Computed values

Within HSE06, a Si dangling bond (backed by three O) with added F near the interface of SiO2 on Si(001) (model 4) (at a depth of 3.3 Å in amorphous SiO2 from interface 1) (remark: one site in one model; the site was built around H, so may be tight; a lower structure may be missing; not checked against measurements) is found to have a binding energy (positive if bound) relative to interstitial F 6.4 Å into the amorphous SiO2 (Fermi level at the CBM of Si) of 3.70 eV.